Computed values

Compound	Symmetry	Case	Method	Remark	Result
La₂TiRuO₆	P4/mmm, No. 123	at p = 2 GPa	DFT-PBEsol	-	mean density of states in a window of roughly ±0.2 eV centred on EF 0.289 states/eV per atom
ordered Zr₀.₅Hf₀.₅N	P4/mmm, No. 123	-	DFT-PBE	-	mean density of states in a window of roughly ±0.2 eV centred on EF 0.312 states/eV per atom; mean Fermi speed 10.11 10⁵ m/s
AgSnAs	P4₂/mmc, No. 131	-	DFT (LDA)	-	mean density of states in a window of roughly ±0.2 eV centred on EF 0.301 states/eV per atom
CoNi2Si6	P-3m1	+1.5% biaxial strain in the (0001) plane, other dimensions held	revPBE	-	mean density of states in a window of roughly ±0.2 eV centred on EF 0.228 states/eV per atom; E(ε) − E(0) 6.645 meV atom⁻¹; avg. in-plane stress (+ = tension) 4.939 GPa
Ga₃N₂Sb	P3m1, No. 156	-	RPBE	doubtful	mean density of states in a window of roughly ±0.2 eV centred on EF 0.219 states/eV per atom
TlH₂F	P4/mmm, No. 123	-	SCAN	-	mean density of states in a window of roughly ±0.2 eV centred on EF 0.092 states/eV per atom
Mn₃FeSi₄	R3, No. 146	strained +4.5% in shear between [0001] and [112̄0]	revPBE	-	mean density of states in a window of roughly ±0.2 eV centred on EF 1.099 states/eV per atom; E(ε) − E(0) 8.832 meV atom⁻¹; shear stress τ 5.518 GPa
L12 TiAl₃	-	-	DFT-PBE	-	mean density of states in a window of roughly ±0.2 eV centred on EF 0.588 states/eV per atom; mean Fermi speed 5.170 10⁵ m/s
A15 V₃Si	Pm3̄n, No. 223	at p = 8 GPa	LAK	-	mean density of states in a window of roughly ±0.2 eV centred on EF 1.372 states/eV per atom
Fe₂PtNi	Cmmm, No. 65	(010) biaxial strain, ε = +1.5%	DFT-PBEsol	-	mean density of states in a window of roughly ±0.2 eV centred on EF 0.650 states/eV per atom; mean Fermi speed 4.069 10⁵ m/s; electron spin polarization in an energy window around EF -45.15 %; largest single-site spin moment (m_max) 2.700 Bohr magnetons; avg. in-plane stress (+ = tension) 4.729 GPa
inverse perovskite Sc₃AlC	-	-	DFT-PBE	doubtful	mean density of states in a window of roughly ±0.2 eV centred on EF 0.196 states/eV per atom
Ti₂V₂Si₃Ge	Pm, No. 6	+2% strain along [010], no Poisson relaxation	DFT (r2SCAN)	-	mean density of states in a window of roughly ±0.2 eV centred on EF 0.655 states/eV per atom; E(ε) − E(0) 4.637 meV atom⁻¹; uniaxial normal stress (compression negative) 5.231 GPa
BiSe	Fm-3m	at 1 GPa	DFT-PBE	-	mean density of states in a window of roughly ±0.2 eV centred on EF 0.742 states/eV per atom; mean Fermi speed 9.569 10⁵ m/s
NaCl-type ScBi	-	-	DFT-PBE	-	mean density of states in a window of roughly ±0.2 eV centred on EF 0.199 states/eV per atom; mean Fermi speed 6.064 10⁵ m/s; arithmetic mean of the Voigt and Reuss shear moduli 31.08 GPa; Young's modulus (Voigt–Reuss–Hill average) 79.30 GPa; elastic stiffness c11 132.7 GPa; elastic stiffness c12 22.00 GPa
Ga₂AlPSb₂	P3m1, No. 156	-	PBEsol+SOC	-	mean density of states in a window of roughly ±0.2 eV centred on EF 0.040 states/eV per atom
Pb₄C₃Ge	P3m1, No. 156	-	rev-vdW-DF2	-	mean density of states in a window of roughly ±0.2 eV centred on EF 0.289 states/eV per atom
Ag₂CuAl	I4̄m2, No. 119	-	rVV10	-	mean density of states in a window of roughly ±0.2 eV centred on EF 0.318 states/eV per atom; mean Fermi speed 10.24 10⁵ m/s
Pb₂BiNbO₆	P4/mmm, No. 123	-	LAK	-	mean density of states in a window of roughly ±0.2 eV centred on EF 0.168 states/eV per atom
theta-Ni₂Si	P6₃/mmc, No. 194	-	DFT (r2SCAN)	-	mean density of states in a window of roughly ±0.2 eV centred on EF 0.526 states/eV per atom
NbRu₂Al	Fm3̄m, No. 225	-	r²SCAN+SOC	-	mean density of states in a window of roughly ±0.2 eV centred on EF 0.039 states/eV per atom
Heusler YAu₂In	Fm3̄m, No. 225	-	DFT-PBE	-	mean density of states in a window of roughly ±0.2 eV centred on EF 0.426 states/eV per atom; mean Fermi speed 8.307 10⁵ m/s
Mg₆AlSn	P6̄m2, No. 187	biaxially strained by +2.25% in the (112̄0) plane, cell otherwise fixed	DFT (LDA)	-	mean density of states in a window of roughly ±0.2 eV centred on EF 0.374 states/eV per atom
HfZr₂CN₂	P3m1, No. 156	(112̄0) biaxial strain, ε = -1%	DFT-PBE	-	mean density of states in a window of roughly ±0.2 eV centred on EF 0.292 states/eV per atom; E(ε) − E(0) 4.093 meV atom⁻¹; avg. in-plane stress (+ = tension) -5.287 GPa
La₂AgZnSb₄	P4̄m2, No. 115	(001) biaxial strain, ε = -3%	DFT-PBE	-	mean density of states in a window of roughly ±0.2 eV centred on EF 0.237 states/eV per atom; E(ε) − E(0) 17.10 meV atom⁻¹; avg. in-plane stress (+ = tension) -3.460 GPa